Calculated properties

[r2SCAN] P at the Σ5 (210)[001] symmetric tilt grain boundary in fcc Cu, substituting for Cu 1.7 Å from the boundary plane, one solute atom per 0.86 nm² (remark: this method missed its lab check): dopant or impurity segregation energy, bulk Cu substitutional site as zero (negative if trapped) = -0.16 eV